1. dissociation of adsorbed BH$_{3}$ into adsorbed BH$_{2}$ and H on O-precovered Mo(110) (10.7 O atoms per nm²), slab area 1.12 × 10⁻¹⁴ cm² per cell: rev-vdW-DF2 (remark: this method missed its lab check on clean surfaces' barriers; the layer rearranges into a higher form than its reference, and a lower one may exist; the layer rearranges into a lower form than its reference; the layer has a lower arrangement that the search missed; the barrier may be far too high, as the path may not begin at the reactant's lowest pose; the barrier may be too low, as DFT didn't follow the whole path) activation barrier for the back reaction starting from separately adsorbed products 1.11 eV
2. formation of Ru* and F* from RuF* on the Ru(0001) surface with O preadsorbed at an areal density of 11.8 nm⁻², slab area 1.02 × 10⁻¹⁴ cm² per cell: rev-vdW-DF2 (remark: this method missed its lab check on clean surfaces' barriers; the products may have a lower form, or attract; the top lies below the separated reactants or products) activation barrier for the back reaction starting from separately adsorbed products -0.12 eV
3. reaction Ti(N(CH3)2)2Cl2* → Ti(N(CH3)2)Cl2* + N(CH3)2* on Si-terminated C54-TiSi2(111) precovered with 17.6 Si per nm², slab area 1.36 × 10⁻¹⁴ cm² per cell: RPBE//rev-vdW-DF2 (remark: the surface itself rearranges; the layer rearranges into a lower form than its reference; the layer has a lower arrangement that the search missed; the saddle has no imaginary mode on a rigid slab; counts from the reactant's rearranged layer; the search may have missed a lower arrangement of the layer; DFT didn't follow the whole path) activation barrier for the back reaction starting from separately adsorbed products 1.18 eV